formula & symmetry & functional & remark & result & experimental value \\
\hline
Sn3Si3Ge8 & Cm & DFT (r2SCAN) & - & density 4.950 g/cm³; mean distance to the nearest neighbour 2.455 Å; lattice constant a 13.64 Å; lattice constant b 4.102 Å; lattice constant c 12.31 Å; β of the conventional cell 95.64 ° & - \\
Ta2Nb2C5 & Cm & DFT (r2SCAN) & - & density 9.242 g/cm³; mean distance to the nearest neighbour 2.153 Å; lattice constant a 9.984 Å; lattice constant b 4.381 Å; lattice constant c 7.060 Å; β of the conventional cell 135.0 ° & - \\
Ag12Sn3Sb & Fmm2 & DFT (r2SCAN) & - & density 9.685 g/cm³; mean distance to the nearest neighbour 2.947 Å; mean distance from Sn to its 12 nearest neighbours 2.996 Å; mean distance from Sb to its 12 nearest neighbours 3.018 Å & - \\
Mo3PtSe3STe4 & Cm & DFT (r2SCAN) & - & density 7.401 g/cm³; mean distance to the nearest neighbour 2.533 Å; lattice constant a 12.58 Å; lattice constant b 7.261 Å; lattice constant c 7.496 Å; β of the conventional cell 124.2 ° & - \\
pyrite-type ZnSe2 & - & DFT-PBEsol & - & density 6.096 g/cm³; mean distance to the nearest neighbour 2.460 Å; lattice constant a 6.243 Å; mean distance from Zn to its 6 nearest neighbours 2.621 Å & a = 6.29 Å (pyrite, synthesized under high pressure) \\
Pt8Zn4Si3Ge & Cm & DFT (r2SCAN) & - & density 12.81 g/cm³; mean distance to the nearest neighbour 2.463 Å; lattice constant a 10.97 Å; lattice constant b 7.237 Å; lattice constant c 8.476 Å; β of the conventional cell 130.3 ° & - \\
TaNb5Al7 & R3m & DFT (r2SCAN) & - & density 6.569 g/cm³; mean distance to the nearest neighbour 2.631 Å; lattice constant a 5.152 Å; lattice constant c 27.52 Å; mean distance from Ta to its 8 nearest neighbours 2.794 Å; mean distance from Nb to its 8 nearest neighbours 2.912 Å & - \\
Ba4Sn2SiGe9 & Cm & DFT-PBEsol & - & density 6.212 g/cm³; mean distance to the nearest neighbour 2.784 Å; lattice constant a 11.16 Å; lattice constant b 10.98 Å; lattice constant c 8.458 Å; β of the conventional cell 130.8 ° & - \\
Ti4V2PdAu & Pm & DFT (r2SCAN) & - & density 8.062 g/cm³; mean distance to the nearest neighbour 2.536 Å; mean distance from Au to its 12 nearest neighbours 2.785 Å; mean distance from Pd to its 12 nearest neighbours 2.774 Å & - \\
Cs2U2HfTiTe10 & P2/m & DFT-PBEsol & - & density 7.184 g/cm³; mean distance to the nearest neighbour 3.027 Å; lattice constant a 6.124 Å; lattice constant b 8.318 Å; lattice constant c 10.18 Å; β of the conventional cell 90.05 ° & - \\
Mg2HgZnSe3S & Cm & DFT-PBEsol & - & density 4.873 g/cm³; mean distance to the nearest neighbour 2.435 Å; lattice constant a 8.285 Å; lattice constant b 8.316 Å; lattice constant c 7.091 Å; β of the conventional cell 125.5 ° & - \\
In4Hf2SnO12 & P1 & DFT (r2SCAN) & - & density 8.036 g/cm³; mean distance to the nearest neighbour 2.077 Å; lattice constant a 6.196 Å; lattice constant b 6.256 Å; lattice constant c 6.298 Å; mean distance from Sn to its 6 nearest neighbours 2.102 Å & - \\
Hf3Zr3CoAl2 & P-62m & DFT (r2SCAN) & - & density 8.645 g/cm³; mean distance to the nearest neighbour 2.766 Å; lattice constant a 7.878 Å; lattice constant c 3.295 Å; mean distance from Al to its 11 nearest neighbours 3.010 Å & - \\
V3SnGe5 & C2 & DFT (r2SCAN) & - & density 7.657 g/cm³; mean distance to the nearest neighbour 2.592 Å; lattice constant a 4.877 Å; lattice constant b 8.443 Å; lattice constant c 6.685 Å; β of the conventional cell 90.13 ° & - \\
Cs4LiAg3Ti2Te8 & C2 & DFT-PBEsol & - & density 5.258 g/cm³; mean distance to the nearest neighbour 2.916 Å; lattice constant a 12.86 Å; lattice constant b 13.06 Å; lattice constant c 8.107 Å; β of the conventional cell 113.4 ° & - \\
Hf3TiCr2Ir2 & I4mm & DFT (r2SCAN) & doubtful & density 13.55 g/cm³; mean distance to the nearest neighbour 2.752 Å; lattice constant a 4.511 Å; lattice constant c 12.90 Å; mean distance from Hf to its 14 nearest neighbours 2.962 Å; mean distance from Ti to its 14 nearest neighbours 2.943 Å & - \\
MgCd3HgSeTe4 & Cm & hybrid DFT (HSE06) & - & density 5.669 g/cm³; mean distance to the nearest neighbour 2.754 Å; lattice constant a 23.76 Å; lattice constant b 4.578 Å; lattice constant c 6.444 Å; β of the conventional cell 105.7 ° & - \\
Ta3Cr2Mn & Cmmm & DFT (r2SCAN) & - & density 13.43 g/cm³; mean distance to the nearest neighbour 2.652 Å; lattice constant a 4.343 Å; lattice constant b 13.03 Å; lattice constant c 3.067 Å; mean distance from Cr to its 8 nearest neighbours 2.661 Å & - \\
HfZrPd12In2 & I4/mmm & DFT (r2SCAN) & - & density 11.56 g/cm³; mean distance to the nearest neighbour 2.806 Å; lattice constant a 5.654 Å; lattice constant c 15.96 Å; mean distance from Hf to its 12 nearest neighbours 2.807 Å; mean distance from Zr to its 12 nearest neighbours 2.814 Å & - \\
UNi3Pt2 & Imm2 & DFT-PBEsol & - & density 15.38 g/cm³; mean distance to the nearest neighbour 2.574 Å; lattice constant a 4.830 Å; lattice constant b 5.190 Å; lattice constant c 6.931 Å; mean distance from Pt to its 6 nearest neighbours 2.517 Å & - \\
Y2ScGa3O9 & P63 & hybrid DFT (HSE06) & - & density 5.410 g/cm³; mean distance to the nearest neighbour 1.984 Å; lattice constant a 5.920 Å; lattice constant c 11.65 Å; mean distance from Y to its 7 nearest neighbours 2.303 Å; mean distance from Sc to its 7 nearest neighbours 2.223 Å & - \\
MgZn3V2O8 & R-3m & DFT (r2SCAN) & - & density 5.085 g/cm³; mean distance to the nearest neighbour 1.893 Å; lattice constant a 5.909 Å; lattice constant c 14.59 Å; mean distance from Mg to its 6 nearest neighbours 2.080 Å; mean distance from Zn to its 6 nearest neighbours 2.099 Å & - \\
AgAu5In4Sb4 & P-1 & DFT (r2SCAN) & - & density 10.02 g/cm³; mean distance to the nearest neighbour 2.751 Å; lattice constant a 6.863 Å; lattice constant b 6.874 Å; lattice constant c 8.235 Å; mean distance from Au to its 7 nearest neighbours 2.853 Å & - \\
Ag2Ga2TeSe3 & Fmm2 & DFT (r2SCAN) & - & density 5.708 g/cm³; mean distance to the nearest neighbour 2.515 Å; lattice constant a 7.993 Å; lattice constant b 8.192 Å; lattice constant c 12.79 Å; mean distance from Te to its 4 nearest neighbours 2.703 Å & - \\